Computed values

compound, case, theory, remark, result
C substituting for Si at the coincidence interface of tetragonal MoSi2(110) with N-terminated WC-type TaN(0001), "one solute atom per 0.71 nm², matched at 4:9 surface cells, rotated by 0.1°, TaN strained by 2.8% and 2.5%", PBEsol, "not checked against measurements; an idealized interface, with no sites tried inside the TaN", solute segregation energy to the energetically preferred site from a substitutional site in bulk MoSi₂ (negative if bound) -1.74 eV
silicon substituting for molybdenum at the (211) twin boundary in C11b MoSi₂, one antisite atom per 0.85 nm², RPBE, not checked against measurements; the antisite atom relaxes over 1 Å off that site, solute segregation energy to the energetically preferred site from a substitutional site in bulk MoSi₂ (negative if bound) -2.08 eV
Ru substituting for Si at the coincidence interface of tetragonal MoSi2(110) with Ti-terminated TiN(111), "substituting for Si 1.4 Å from the interface plane, one solute atom per 0.71 nm², matched at 4:9 surface cells, rotated by 0.1°, TiN strained by 0.9% and 0.6%", r2SCAN, "not checked against measurements; an idealized interface, with no sites tried inside the TiN; may not be fully relaxed", E_seg relative to a substitutional site in bulk MoSi₂ (negative if bound) -1.64 eV